spinel ZnCr2Se4, couplings: orders-hse06, transition: Curie, tesla: 5, scale: 1.44 by classical Monte Carlo in a field (on HSE06's hand-scaled couplings and r2SCAN's moments) (remark: with the couplings times 1.44) → maximum magnetocaloric entropy change per unit mass at 5 T 3.8 J/(kg K), maximum magnetocaloric entropy change per unit volume at 5 T 21.2 mJ/(cm³ K)
pyrochlore Mn2In2O7, couplings: orders-hse06, transition: Curie, tesla: 5, scale: 0.4 by classical Monte Carlo in a field (on HSE06's hand-scaled couplings and r2SCAN+U's moments) (remark: with the couplings times 0.4) → maximum magnetocaloric entropy change per unit mass at 5 T 9.6 J/(kg K), maximum magnetocaloric entropy change per unit volume at 5 T 62.3 mJ/(cm³ K)